Simulation summary

With HSE12s+SOC, we obtain for WSO2 [Cmmm] (remark: doubtful: the cell and its end members may not have kept one structure) a ΔH$_{mix}$ relative to WO$_3$ (P6/mmm) and WS$_3$ (P6/mmm) of 307.6 meV atom⁻¹.